compound & symmetry & case & method & remark & result \\
\hline
Al$_2$NP & P3m1 & +2% biaxial strain in the (0001) plane, other dimensions held & GGA-PBEsol & - & calculated bandgap energy 0.00 eV \\
MgCuF$_4$ & Cmmm & - & PET-OMat-S (machine-learned potential) & without LO-TO splitting & highest optical phonon frequency at Γ 501 cm⁻¹ \\